Simulation summary

formula; case; method; remark; κL (300 K, massless defect, IFC perturbation only) [W/(m K)]
zincblende GaSb; Cuᵢ center, 1E20 defects/cc, defect charge +1, free-carrier scattering off; r²SCAN + T-matrix and Boltzmann transport; "this method missed its lab check on dopants that give free carriers; the defect's scattering is probably a little low"; 27.8